- the first intermediate in the aqueous cleavage of the Si-N bond of Si(NH2)3-N(SiH3)2 (a cluster model of silicon nitride) by NH2OH (by its O), 3 further explicit waters, etchant at 1 mol/L, associative path; at this point: adduct: ωB97M-V/SMD//B3LYP-D4 Si-N Wiberg bond order (bond to the leaving group) 0.64, intrinsic atomic orbital charge on the central Si 1.70 e, intrinsic atomic orbital charge on the leaving N -1.33 e, Si-O Wiberg bond order (new bond) 0.53